Computed values

Formula  Symmetry  Functional  Shortest Pt–Ga bond length [Å]  Shortest Ca–Ga bond length [Å]
CaPt6Ga12  R-3m  r2SCAN  2.51  3.18